Computed values

wurtzite CdSe (P63mc) with Cl on 2.78% of the Se sites (4.9×10²⁰ cm⁻³), periodic array of neutral dopants, at the undoped r2SCAN+rVV10 lattice; r2SCAN (remark: not checked against measurements); mean lattice strain Δa/a on cell relaxation: 0.181 %; c-axis lattice strain upon cell relaxation: 0.245 %; in-plane lattice strain (⊥ c) on relaxing the cell: 0.149 %; ratio of linear lattice strain to dopant concentration, ε/N: 3.71 Å³; calculated lattice-strain component of ΔEg upon doping: -0.015 eV
α-Ga2O3:F (R-3c) with F_O on 2.08% of O sites, 1.3×10²¹ cm⁻³, neutral dopants in a periodic supercell, undoped r2SCAN lattice parameters; r2SCAN (remark: not checked against measurements); mean lattice strain Δa/a on cell relaxation: 0.353 %; c-axis lattice strain upon cell relaxation: 0.322 %; in-plane lattice strain (⊥ c) on relaxing the cell: 0.368 %; ratio of linear lattice strain to dopant concentration, ε/N: 2.72 Å³; calculated lattice-strain component of ΔEg upon doping: -0.119 eV
GaP (F-43m) with Ge replacing 1.56% of the Ga atoms (3.9×10²⁰ cm⁻³), neutral dopants in a periodic supercell, undoped r2SCAN lattice parameters; r2SCAN (remark: not checked against measurements); mean lattice strain Δa/a on cell relaxation: 0.029 %; ratio of linear lattice strain to dopant concentration, ε/N: 0.75 Å³; calculated lattice-strain component of ΔEg upon doping: 0.001 eV
Tl-doped Si3Ge (P-4m2, 3.12% of Ge sites substituted, 3.8×10²⁰ cm⁻³), ordered alloy phase, periodic dopants in the neutral charge state, lattice vectors of the r2SCAN-relaxed undoped host; r2SCAN (remark: not checked against measurements); mean lattice strain Δa/a on cell relaxation: 0.135 %; c-axis lattice strain upon cell relaxation: 0.213 %; in-plane lattice strain (⊥ c) on relaxing the cell: 0.097 %; ratio of linear lattice strain to dopant concentration, ε/N: 3.59 Å³; calculated lattice-strain component of ΔEg upon doping: 0.003 eV
InSb (F-43m) with Zn replacing 1.56% of the In atoms (2.3×10²⁰ cm⁻³), periodic neutral dopants, pristine r2SCAN+rVV10 cell; r2SCAN (remark: not checked against measurements); mean lattice strain Δa/a on cell relaxation: -0.132 %; ratio of linear lattice strain to dopant concentration, ε/N: -5.84 Å³; calculated lattice-strain component of ΔEg upon doping: 0.024 eV
W_Zn-doped Zn2SnO4 (P4122) at 12.5% site fraction, 3.1×10²¹ W/cm³, neutral dopants in a periodic cell, adjacent to 6 O, pure-host r2SCAN lattice, point group 2 at the site; r2SCAN (remark: not checked against measurements); mean lattice strain Δa/a on cell relaxation: 1.123 %; c-axis lattice strain upon cell relaxation: 1.264 %; in-plane lattice strain (⊥ c) on relaxing the cell: 1.053 %; ratio of linear lattice strain to dopant concentration, ε/N: 3.64 Å³; calculated lattice-strain component of ΔEg upon doping: -0.144 eV